## HfZr2CN2 (Imm2)
PBE results
formation enthalpy: -1.53 eV per atom

## monoclinic ordered GaAs0.5P0.5 (Cm)
LDA results
remark: doubtful: it includes the strain energy of another functional's geometry
formation enthalpy: -0.34 eV per atom